Computed values

| Formula | System | Method | Remark | ⁶⁹Ga Fermi-contact hyperfine constant [MHz] | Gallium-69 principal hyperfine value of least magnitude [MHz] | ⁶⁹Ga hyperfine principal value (intermediate in magnitude) [MHz] | Principal ⁶⁹Ga hyperfine coupling constant of largest magnitude [MHz] |
|---|---|---|---|---|---|---|---|
| amorphous In-Ga oxide (In:Ga = 1:2) | Ga atom (neighbours O at 1.85, 1.85, 1.87 and 1.90 Å; nearest metal In at 2.97 Å; 3.08 Å from the defect) at an O vacancy holding one H (charge 0; as H on metal; the missing O was bonded to 3 Ga; nearest metals Ga at 1.6 Å, Ga at 2.2 Å, Ga at 2.6 Å, Ga at 2.8 Å and Ga at 3.1 Å) | HSE06 on r²SCAN geometries | not checked against measurements; a learned potential made the glass; this method's Ga and In couplings were 30 to 70% too small in two measured radicals; the isotropic part lacks core polarization; this form is never the stable one in HSE06 | 16.7 | 15.5 | 15.8 | 18.7 |